formula; symmetry; case; functional; remark; result
bare amorphous InGaZnO4; -; etch step HBr(g) → Br (on 2 Zn) + H (on 1 O) (HBr splitting its H-Br bond, starting over Ga and O), 1.16 nm² cell; r2SCAN+rVV10; "not checked against measurements; no saddle was found; one patch of a glass that a learned potential made"; Ea from the initial state of the path 0.00 eV
gas-phase reaction BF3 → BF2 + F; -; -; rev-vdW-DF2//PBE0-D3(BJ); not checked against measurements; enthalpy change for the reaction at 298 K 710.6 kJ mol⁻¹
bond cleavage in NH₃* to yield NH₂* and H* on Ir(111) with an acetylacetonate adlayer of 1.9 ligands nm⁻²; -; 1.61 nm² cell, acac: acetylacetonate; rev-vdW-DF2; -; "N-H bond length in the transition state (breaking bond) 1.64 Å; imaginary frequency of the transition state (magnitude, rigid slab) 844 cm-1; q_ads(TS), net Bader charge -0.08 e; ZPE correction to Ea,fwd -0.25 eV"
V_O + F near the interface of a-HfO₂ on a-SiO₂; -; in the amorphous HfO₂, 0.3 Å away from interface 1; hybrid DFT (HSE06); "one site in one model; a lower structure may be missing; its depth differs with its charge; not checked against measurements"; "fluorine binding energy (positive when bound, relative to the free atom) for EF at the top of the valence band of amorphous HfO₂ 2.88 eV; binding energy of F relative to a free F atom (positive if bound), Fermi level at midgap of amorphous HfO₂ 5.66 eV"
homogeneous gas reaction GeCl₂ + H → GeCl + HCl (abstraction by H); -; -; ωB97X-D3(BJ); -; "change in entropy from reactants to products at 298 K and 1 bar 22.8 J/(mol K); zero-point vibrational energy contribution to the heat of reaction 14.5 kJ mol⁻¹"
hydroxylated monoclinic HfO2(-111), with 2.3 terminal OH and 2.3 bridging OH per nm²; -; reaction O-H* + AlCl3 → O-AlCl2* + HCl (first ligand exchange), simulation cell of area 1.31 nm²; r2SCAN+rVV10; -; "vacuum-referenced highest occupied level of the unreacted slab -7.02 eV; vacuum-aligned lowest empty level of the slab before the surface reaction -2.18 eV"
isolated Cd⁰–In⁰ atom pair; -; collision: head-on, energy: CM frame, electronic state: lowest found; scalar-relativistic ωB97M-V; not checked against measurements; "distance of closest approach at 1 eV 2.311 Å; distance of closest approach at 3 eV 2.081 Å; distance of closest approach at 10 eV 1.793 Å; distance of closest approach at 30 eV 1.524 Å; distance of closest approach at 100 eV 1.238 Å; distance of closest approach at 300 eV 0.976 Å"
a-SiO₂ with an OH site density of 4.1 sites/nm²; -; "bis(acetylacetonato)dicarbonylruthenium adsorbed on a full inhibitor layer of acetic acid (bound by AcOH + OH* → C2H3O2* + H2O; 3.4 per nm²), supercell area of 1.45 nm²"; rev-vdW-DF2//r2SCAN+rVV10; "not checked against measurements; crowded by its periodic images; one patch of a glass that a learned potential made; the slab has a lower form"; molecular E_ads, negative for exothermic adsorption -0.90 eV
gaseous GeCl3(SMe); -; name: trichloro(methanethiolato)germane; PBE0-D3(BJ)//ωB97X-D3(BJ); not checked against measurements; "vertical ionisation energy (VIE) 9.69 eV; adiabatic ionisation energy 9.26 eV; vertical electron affinity EA_v 0.44 eV; AEA 1.65 eV; first VDE of the corresponding monoanion 3.25 eV"
gas-phase reaction Mn(CO)4 → Mn(CO)3 + CO; -; -; a collision-limit estimate on r2SCAN-D4//PBE0-D3(BJ); "not checked against measurements; the functionals disagree widely; a ground state's spin is unsure"; "log10 of the upper limit to the high-pressure-limit rate constant (s⁻¹) at 200 °C 1.0; log10 of the upper limit to the high-pressure-limit rate constant (s⁻¹) at 300 °C 4.2; log10 of the upper limit to the high-pressure-limit rate constant (s⁻¹) at 400 °C 6.4"
rhombohedral YOF; -; As in an interstitial position, best-case growth conditions for incorporation, μ_As = 0 eV with the elemental standard state as zero; r2SCAN with HSE06 band edges; "a lower state may be missing; the guest may have taken a host atom's site; not checked against measurements"; formation energy in the -3 charge state with the Fermi level at the valence band maximum 19.30 eV
formation of CHCHCHCHCH(ad) from an adsorbed Cp ligand on (0001)-oriented ruthenium; -; -; harmonic transition-state theory on r2SCAN+rVV10//rev-vdW-DF2; the same calculation in rev-vdW-DF2 missed its lab check on barriers; "log10 kf(200 °C) in s⁻¹ 3.3; log10 kf(300 °C) in s⁻¹ 4.9; log10 kf(400 °C) in s⁻¹ 6.1; log10(k_−1/s⁻¹), reverse step, T = 300 °C 2.7"
H at the coincidence interface of Ru(0001) with Ta-terminated WC-type TaN(0001); -; one solute atom per 1.01 nm², matched at 16:13 surface cells, rotated by 13.9°, TaN strained by 2.2% and 2.2%; RPBE; "the same calculation in r2SCAN missed its lab check; an idealized interface, with no sites tried inside the TaN; the conductor would break within itself first"; Rice-Wang change in cleavage work per impurity atom (negative when embrittling), impurity left on the Ru side of the cleaved interface -0.42 eV
Zr₄Al₃; P6/mmm; -; r2SCAN + spin-orbit coupling + Boltzmann transport; the same calculation in r2SCAN missed its lab check; "electron-phonon resistivity at 673 K along [100] 72.8 uOhm cm; electron-phonon resistivity at 673 K along [001] 37.1 uOhm cm; average electrical resistivity over crystal directions at 673 K, phonon scattering only 55.1 uOhm cm"
transition-state structure for H diffusing into IrSi(011) (Si termination); -; axes b < a < c, 1.3 H atoms/nm², between its most stable site on the surface and that up to 2.15 Å deep; rev-vdW-DF2; -; "h_H above the clean-surface top atomic plane -0.59 Å; nearest H–Ir separation 1.74 Å; nearest H–Si separation 1.78 Å; Bader charge of the hydrogen atom -0.30 e"
RhZn; Pm-3m; r2SCAN structure; r2SCAN + Boltzmann transport with a constant relaxation time; this method missed its lab check on Hall coefficients for a constant mean free path; 295 K ordinary Hall coeff. (low field, − for electrons, + for holes) 1.44 ×10⁻¹⁰ m³/C
aqueous cleavage of the Si-O bond of SiF-O at a corner of the cage Si4O6, whose other corners bear H (a cluster model of SiO2) by HF; -; microsolvated by 3 extra waters, 1 mol/L etchant, associative route, not the most favorable path found; ωB97M-V/C-PCM//B3LYP-D4; "this method missed its lab check; rough, as a constrained structure stands in for a saddle"; Gibbs energy of activation at 25 °C taken as the largest increase from the reactants or any preceding minimum 47.6 kJ mol⁻¹
Ge; -; native Ge interstitial, at the measured lattice, charge +1, spin 1/2, about Cs symmetry, nucleus: Ge with 5 Ge at 2.41 to 2.82 Å, 5.13 Å from the atom with the most spin; DD-PBE0 on HSE06 geometries; this charge is never the stable one; net spin within the atom's Voronoi cell 0.042 electrons
unsupported 4-cation-layer slab model of the rutile (P42/mnm) TiO₂ (110) surface; -; double-sided adsorption, 2 NH₃ per side per (2×1) cell of 38 Å²; one-shot HSE06 on r2SCAN+rVV10 orbitals and geometries; "not checked against measurements; sensitive to the arrangement of H"; Δ(E_vac − E_VBM) relative to the bare film (bulk VBM, mean of the two faces) -2.96 eV
AlN:Zn,Si (8.33 and 8.33 cat%, respectively), layered hexagonal structure with the layers fixed flat; -; epitaxially strained to the (0001) plane of the wurtzite phase at +1% biaxial strain, single Al₄₀Zn₄Si₄N₄₈ SQS; DFT-LDA; not checked against measurements; energy difference from the wurtzite film, E − E_film(wurtzite) 351.1 meV per formula unit
clean Mo(110); -; "reaction HfCl4 → HfCl3* + Cl* at a full inhibitor layer of ethanol (bound by EtOH → C2H5O* + ½ H2; 5.9 per nm²), supercell area of 1.54 nm²"; rev-vdW-DF2//r2SCAN+rVV10; "not checked against measurements; a higher saddle may lie on the way; from a constrained structure, not a true saddle; includes a rearrangement of the surface; the inhibitors move aside, over an unknown barrier; the top may be a constrained point on the way into the layer"; "ΔETS (vs. separated reactants) 0.56 eV; transition-state destabilization by the inhibitor (positive if raised), inhibited minus uninhibited surface at their respective best sites 3.40 eV"
wet-etch step in which HF and H₃O⁺ in water jointly break the Si-O bond of the SiO₂ cluster model Si(OSiH₃)(OH)F-OSiH₃; -; extra explicit H2O: 3, etchant: 1 mol/L, preassociated, mechanism: associative; ωB97M-V/C-PCM//B3LYP-D4; "this method missed its lab check; the change with temperature is unreliable"; log10 of the reaction rate per bond in 1/s from the Eyring equation at 80 °C with the preassociated etchant complex at 1 M 0.9
GaN; -; N vacancy defect neighboring a Si substitutional on Ga, total magnetization (μB): 0 for q = +2, 1 for q = +1; HISS; "the pair isn't bound at some charges; this method missed its lab check"; "(+2/+1) thermodynamic transition level above the valence band edge 2.74 eV; (+2/+1) thermodynamic transition level below the conduction band edge 1.32 eV"
dissociative ionization of gaseous SbCl₂(SH) into SbCl(SH) + Cl⁺ + 2 e⁻ by electron impact; -; -; B2GP-PLYP-D3(BJ)//ωB97X-D3(BJ); not checked against measurements; reaction threshold energy from thermochemistry at 0 K 16.19 eV
pre-reactive complex for the oxidative addition reaction RhCl(CO) + SiH₂Cl₂ → RhH(SiHCl₂)Cl(CO) in the gas phase; -; S = 1; PBE0-D3(BJ)//ωB97X-D3(BJ); not checked against measurements; enthalpy at 298 K with respect to the infinitely separated reactants -38.4 kJ mol⁻¹
SiH3(NiPr2) adsorbed on bare α-Al2O3(0001); -; coverage 0.73 per nm², intact; rev-vdW-DF2//r2SCAN+rVV10; "not checked against measurements; at best metastable, as a reacted form is lower in r2SCAN+rVV10"; Ead (negative values indicate attraction to the surface) -1.72 eV
CdTe; F4̄3m; (110) antiphase boundary, translated parallel to the fault from the ideal position, compressed 3% perpendicular to it at constant stress, mechanical work included; DFT (r2SCAN); not checked against measurements; fault energy per unit area 1001 mJ/m²
layer of atomic oxygen adsorbed on the silicon-terminated (101̄1) face of hexagonal MoSi₂; -; A = 1.07 nm²; optB88-vdW//rev-vdW-DF2; "not checked against measurements; the surface itself rearranges; at best metastable in rev-vdW-DF2; lies above a mixture of thinner and denser layers in rev-vdW-DF2; may be far too high, as forms that rebuild the surface were set aside"; average formation energy per adsorbate with respect to O₂ gas, 16.9 adsorbates/nm² -3.67 eV
disordered RuO₂/Ru(0001) with 3.8 OH nm⁻², a stand-in for ruthenium's native oxide; -; "reaction HfCl4 → HfCl3* + Cl* at a full inhibitor layer of aniline (bound by aniline + OH* → C6H6N* + H2O; 3.8 per nm²), supercell area 1.57 nm², p_gas = 10 Pa"; transition-state theory on r2SCAN+rVV10; "not checked against measurements; from a constrained structure, not a true saddle; its electronic state is in doubt; one patch of a glass that a learned potential made; other bonds change too; the product can fall back, so it assumes a further step that takes 1 s; the top may be a constrained point on the way into the layer; with estimated vibrations"; "log10 of the net turnover frequency in s⁻¹ at 150 °C, neglecting competing reactions -8.9; log10 of the net turnover frequency in s⁻¹ at 250 °C, neglecting competing reactions -8.0; log10 of the net turnover frequency in s⁻¹ at 350 °C, neglecting competing reactions -8.9"
initially bare Si(100), with buckled dimers (p(2×2)), after adsorbing 16.9 F per nm²; -; 1.18 nm² cell; rev-vdW-DF2//r2SCAN+rVV10; "a rebuilt layer, which a real surface needn't reach; r2SCAN+rVV10 missed its lab check on level shifts"; vacuum level shift relative to the unmodified surface, referenced to the electrostatic potential deep in the slab 1.29 eV
reaction Pt(CH₃)₂(CO)₂(g) + SiH₄(g) → Pt(SiH₃)(CH₃)(CO)₂(g) + CH₄(g); -; -; transition-state theory with Eckart tunneling on ωB97M-V//ωB97X-D3(BJ); not checked against measurements; "log10 of the ratio of reaction rate to collision rate at 100 °C in the high-pressure limit -17.6; log10 of the ratio of reaction rate to collision rate at 200 °C in the high-pressure limit -14.8; log10 of the ratio of reaction rate to collision rate at 300 °C in the high-pressure limit -13.0; log10 of the ratio of reaction rate to collision rate at 400 °C in the high-pressure limit -11.7"
monoclinic Ga₂O₃; -; As substitutional on O, at the O site with 3 Ga neighbors (average distance 1.87 Å), spin moment 1 μB in the +2 charge state and 0 μB in the +1 charge state, with the +2 charge state in a metastable structure; DD-r2SCAN; "one charge is never the lowest (negative U); from an extrapolated curve; such barriers missed their lab check, and real ones can be far lower"; classical thermal barrier for electron capture from the 1D configuration-coordinate model, starting charge state +2 0.86 eV